Al3CoRh2(101) surface (No. 123), d_slab = 11.1 Å by GGA-PBEsol -> work function 4.0 eV
O6PbSnSr2 (No. 14), neutral V_Sn, 40 atoms per supercell by HSE -> calculated widest DOS gap near the Fermi level EF 0.759 eV, calculated E_LUMO − E_HOMO 0.511 eV, net μ_spin per cell 4 μ_B, largest atomic spin magnetic moment 0.622 μ_B